Computed values

We ran crystal optics for second-harmonic generation (r2SCAN's bands, shifted to HSE06's gap) on cubic Mo1 O4 Sn1 (P213) (wavelength: 800) and found that its 800 nm birefringence is 0.000.